Simulation summary

We ran PBE+rVV10L on Ag2Co2AlGaO6 in Pmm2 (remark: not the ground state; doubtful: it includes the strain energy of another functional's geometry) and found that its energy of mixing from AgCoGaO3 and AgCoAlO3 in the Pmn21 structure is 4.449 meV/atom.